Calculated properties

As4 Ca1 Mg5 (P-3m1) / PET-OMAD-S (machine-learned potential) / formation energy from the elements -0.78 eV/atom